DFT results

Calculations on BaMgSi (Pnma) with r²SCAN yield a net magnetic moment of 0.00 μB/atom.